DFT results

Compound & Symmetry & Case & Theory & Result \\
\hline
Pt$_2$CuGa & No. 123 & gold on the platinum site, 25% Au & LDA (VWN) & near-Fermi-level density of states (DOS, window half-width ≈ 0.4 eV) 0.263 states/eV per atom \\
Cu$_3$In (100) surface & No. 139 & 9.5 Å film & r2SCAN & WF 4.39 eV \\